Calculated properties

Calculations on Zn2GePbAs4 (space group I-42m, tetragonal) with DFT (r2SCAN) yield a calculated band gap of 0.00 eV. Calculations on Mo2AlCo5 (space group Amm2, orthorhombic) with SevenNet-l3i5 (machine-learned potential) (remark: without LO-TO splitting) yield a top optical phonon of 326 cm⁻¹. With DFT (r2SCAN), we obtain for Cd5Zn2Se7 (space group R3m, rhombohedral) a hole mass (harmonic mean over directions) of 0.279 m_e. Calculations on TlGaCl6 (space group C2, monoclinic) with DFT (LDA) yield a mean electron mass of 0.60 electron masses. With DFT (LDA), we obtain for NaIF6 (space group R-3m, rhombohedral) (remark: doubtful) a mean electron mass of 2.82 electron masses. In experiments on Mg2SiO4 (forsterite, Pnma), the band gap is 8.7 eV (300 K, normal-incidence specular reflectance). Calculations on wadsleyite (Mg2SiO4) (space group Imma) with M06-2X yield a calculated band gap of 9.93 eV. With DFT (r2SCAN), we obtain for Au5Al3 (space group Cmmm) an energy of formation of -0.25 eV per atom. With r2SCAN+D3(BJ), we obtain for V3Se2Te4 (space group P3m1, trigonal) (no spin) a density of states within about 0.2 eV of the Fermi level of 1.142 states/eV per atom and an energy relative to the ferromagnetic start of 194.2 meV per V atom.